Simulation summary

Q: What does PBEsol on HSE06 geometries give for a pair made of a substitutional W impurity at the Hf site and a substitutional Zr impurity at the Hf site in m-HfO2 (charge +1, spin 1/2, about C1 symmetry, nucleus: Hf with 7 O at 2.04 to 2.28 Å, 3.41 Å from the atom with the most spin) (remark: hardly checked against measurements for such a metal; the isotropic part lacks core polarization)?
A: The isotropic ¹⁷⁷Hf hyperfine coupling a is 7.33 MHz and the axial ¹⁷⁷Hf hyperfine coupling b (A∥ = a + 2b) is 0.79 MHz.

Task: estimate the r2SCAN on HSE06 geometries result for Si on Hf's site next to a vacancy of Hf in HfSiO4 (I41/amd) (charge -1, spin 1/2, about C1 symmetry, nucleus: Hf with 8 O at 2.10 to 2.26 Å, 4.55 Å from the atom with the most spin) (remark: the isotropic part lacks core polarization).
Answer: isotropic ¹⁷⁷Hf hyperfine coupling a -1.28 MHz and axial ¹⁷⁷Hf hyperfine coupling b (A∥ = a + 2b) -0.05 MHz